Computed values

We ran GGA-PBEsol on ordered CsSrP0.5As0.5 [P4mm] (-1.5% biaxial strain in the (001) plane) and found that its energy relative to the unstrained cell is 1.955 meV/atom and its mean in-plane stress, positive in tension is -0.523 GPa.
When NbPt [P4/nmm] is calculated with HSE (remark: doubtful: it includes the strain energy of another functional's geometry), the formation energy is -0.68 eV/atom.